Calculated properties

rhombohedral ordered Cd0.5Zn0.5S (11-20) (space group #160), 8.0-Å-thick slab by PBE+D3(BJ) (remark: doubtful: it includes the strain energy of another functional's geometry) → surface energy 0.52 J/m²
tetragonal Hf4NiP (1 0 1) (space group #124), 4.0-Å-thick slab by GGA-PBEsol → density of states within about 0.2 eV of the Fermi energy 0.940 states/eV per atom